According to HSE06-D3(BJ)//r2SCAN+rVV10, the etch step (*Ge)2GeBr2 + H2O(g) → (*Ge)GeBr2(OH) + *GeH (H2O breaking the Ge-Ge back bond; once the site has reacted with 1 Br2) on Ge(111), with one Br on each top Ge atom (1.25 nm² cell) (remark: r2SCAN+rVV10 missed its lab check on barriers; a barrierless path may exist; a higher saddle may lie on the way; an adsorbed atom starts beneath the surface; includes the strain of a crowded layer; its electronic state is in doubt; other bonds change too; the saddle covers only a later part of the step; the saddle covers only part of the step) has a reverse activation barrier, E_a,rev of 1.08 eV.
At the rev-vdW-DF2//r2SCAN+rVV10 level, the reaction O-SiMe2(NMe2)* + H2O → O-SiMe2(OH)* + HNMe2 (co-reactant's ligand exchange; following O-H* + SiMe2(NMe2)2 → O-SiMe2(NMe2)* + HNMe2; the grafted Si is bonded to one O of the surface) on amorphous SiO2 with 4.1 OH per nm² (1.45 nm² cell) (remark: r2SCAN+rVV10 missed its lab check on barriers; a higher saddle may lie on the way; one patch of a glass that a learned potential made; the saddle covers only a later part of the step; the saddle covers only part of the step) shows a reverse reaction barrier relative to the adsorbed product state of 0.89 eV.
According to r²SCAN, a Si dangling bond (backed by two Si and one Ge, a centre of the Pb family) near the interface of SiO2 on strained Si0.5Ge0.5(001), lattice-matched in-plane to Si (0.9 Å into the Si0.5Ge0.5 from interface 1, total charge 0, reaction: Si• + H2O → Si-OH + H) (remark: one path at one site in one model; the bonds that change differ from those named; the released atom ends up bonded, not free; may include a change elsewhere in the stack; not checked against measurements) has a reverse energy barrier of 1.14 eV.
At the r²SCAN level, a Si dangling bond bonded back to two Si atoms and one O atom near the interface between SiO2 and Si(001), model 3 (0.7 Å into the Si from interface 2, total charge 0, reaction: Si-H + H′2 → Si-H′ + HH′) (remark: one path at one site in one model; the products have a lower arrangement; the same calculation in HSE06 missed its lab check) shows a reverse energy barrier of 1.34 eV and an energy change of the reaction (products minus reactants) of 0.13 eV.
According to r²SCAN, a dangling bond of O3≡Si• type near the SiO2/Si0.75Ge0.25(001) interface (Si0.75Ge0.25 strained to Si) (3.6 Å into the amorphous SiO2 from interface 2, total charge 0, reaction: Si-H + H2S → Si-SH + H2) (remark: one path at one site in one model; the products have a lower arrangement; not checked against measurements) has a reverse energy barrier of 1.96 eV and an energy change of the reaction (products minus reactants) of -0.25 eV.
At the HSE06-D3(BJ)//r2SCAN+rVV10 with a CCSD(T) cluster correction level, the etch step (*Si)3CH + NF2(g) → (*Si)3C• + NHF2(g) (NF2• taking H) on SiC (4H polytype, (000-1) surface, each top C singly H-terminated) (cell area 0.98 nm²) (remark: this method missed its lab check on barriers; on the hexagonally stacked one of this polytype's two terraces; semilocal DFT tends to lower or remove radicals' barriers; the product is barely a minimum) shows an activation energy of the reverse reaction starting from the adsorbed products of 0.15 eV.
At the r2SCAN+rVV10 level, the etch step *GaCl + HCl(g) → *GaCl-Cl + H (on 1 Sb) (HCl splitting its H-Cl bond; once the site has reacted with 1 HCl) on bare GaSb(110) (1.58 nm² cell) (remark: not checked against measurements; a higher saddle may lie on the way; other bonds change too; the product isn't quite the equation's; the saddle covers only a later part of the step; the saddle covers only part of the step) shows a reverse activation barrier of 0.61 eV.
At the rev-vdW-DF2//r2SCAN+rVV10 level, the reaction TiCl4 → TiCl3* + Cl* (dissociative adsorption) on O(2×1)/Mo(110) (θ = 0.50 ML, threefold hollow) (1.12 nm² supercell) (remark: r2SCAN+rVV10 missed its lab check on barriers; a higher saddle may lie on the way; the saddle covers only a later part of the step; the saddle covers only part of the step) shows a barrier for the reverse reaction of 0.40 eV.
According to RPBE//r2SCAN+rVV10, the reaction O-H* + HfCl4 → O-HfCl3* + HCl (first ligand exchange) on hydroxylated m-ZrO2(001) (7.5 bridging OH nm⁻²) (1.07 nm² supercell) (remark: r2SCAN+rVV10 missed its lab check on barriers; a higher saddle may lie on the way; a lower path may exist; the saddle covers only a later part of the step; the saddle covers only part of the step) has a reverse reaction barrier relative to the adsorbed product state of 0.70 eV.
According to ωB97M-V//r2SCAN+rVV10, the reaction CH3* + H* → CH4(g) (recombinative desorption) at two bonded surface atoms (In-CH3 and N-H) on otherwise clean InN(11-20) surface (1.40 nm² supercell) (remark: r2SCAN+rVV10 missed its lab check on barriers; a higher saddle may lie on the way; the saddle covers only a later part of the step; the saddle covers only part of the step; the surface rearranged as it relaxed) has a reverse reaction barrier relative to the adsorbed product state of 1.04 eV.
According to HISS, O vacancy in the vicinity of the a-SiO2/a-La2O3 interface (5.9 Å into the amorphous SiO2 from interface 1, total charge +1, reaction: Si-H-Si → Si-Si + H on a nearby anion) (remark: one path at one site in one model; the products have a lower arrangement; not checked against measurements) has a reverse energy barrier of 1.35 eV and an energy change of the reaction (products minus reactants) of 1.21 eV.
According to r2SCAN+rVV10, the etch step *AlF2 + HF(g) → *AlF2-F + H (on 1 O), where F is shared with Al (HF splitting its H-F bond; once the site has reacted with 2 HF) on bare α-Al2O3(1-102) (1.22 nm² cell) (remark: not checked against measurements; a barrierless path may exist; a higher saddle may lie on the way; the saddle covers only a later part of the step; the saddle covers only part of the step) has a reverse activation barrier of 0.19 eV.